DFT (PBEsol) run on monoclinic Li2Pt7Pd7 (Cm), +1.6% isotropic strain within the (010) plane finished: density of states within about 0.4 eV of the Fermi energy = 1.111 states/eV per atom
SCAN run on trigonal AuAgSn2 (P3m1), keeping the AuCuSn2 lattice finished: density of states within about 0.4 eV of the Fermi energy = 0.297 states/eV per atom
DFT (PBEsol) run on In3Cu5O4 (Cm), at 6 GPa (remark: doubtful) finished: density of states within about 0.4 eV of the Fermi energy = 0.179 states/eV per atom
DFT (PBEsol) run on HfTiN2 (C2), +1.2% biaxial strain in the (001) plane finished: density of states within about 0.4 eV of the Fermi energy = 0.391 states/eV per atom, strain energy = 4.588 meV/atom, mean in-plane stress (negative in compression) = 5.870 GPa
r²SCAN+D3(BJ) run on trigonal AuCuSn2 (P3m1), +2% strain along [0001], no Poisson relaxation finished: density of states within about 0.4 eV of the Fermi energy = 0.324 states/eV per atom
DFT (r2SCAN) run on trigonal Sb2GaN3 (P3m1) (remark: doubtful) finished: density of states within about 0.4 eV of the Fermi energy = 0.282 states/eV per atom
DFT (PBE) run on hexagonal TiMn2 (P6_3/mmc), +2% isotropic strain within the (0001) plane finished: density of states within about 0.4 eV of the Fermi energy = 1.385 states/eV per atom, strain energy = 10.42 meV/atom, mean in-plane stress (negative in compression) = 6.444 GPa
DFT (PBEsol) run on orthorhombic ZrTi2TaSi8 (Pmm2) finished: density of states within about 0.4 eV of the Fermi energy = 0.359 states/eV per atom